Computed values

Q: What does optB88-vdW//rev-vdW-DF2 give for cyclo[C(CH2CH3)(O)CCHCHCH]* → cyclo[C(CH2CH3)(O)CCCHCH]* + H* on Ru(10-15) (remark: not checked against measurements)?
A: The reaction energy at infinite separation of the adsorbed species is -0.15 eV.

Q: What does r²SCAN+rVV10//rev-vdW-DF2 give for the CHCHCHCC* + O* → CCHCHCC* + OH* step on the (111) surface of Mo (remark: not checked against measurements)?
A: The reaction energy at infinite separation of the adsorbed species is 0.61 eV.